WC gives Zn5S2Te3 in #119 an atomic volume of 24 Å³ per atom.
DFT-PBEsol gives Ca4AuCu in #97 an atomic volume of 28 Å³ per atom.